DFT results

According to PBE0-D3(BJ) on r2SCAN+rVV10 geometries, the reaction Si-CH3 + H2O → Si-OH + CH4 of one molecule with one Si-CH3 bond in carbon-doped oxide (SiCOH) with one CH3 per Si (amorphous Si₂₂C₂₂O₃₃H₆₆ model) (single typical site: bond length 1.84 Å, Si under attack with 3 O and 1 C neighbors, departing C with 3 H and 1 Si neighbors and angles to the bond of 109°, 112° and 112°) (remark: not checked against measurements; the glass is a bond-switching model) has a pre-reaction complex (PRC) formation energy from the free gas molecule and the empty glass host of -0.23 eV.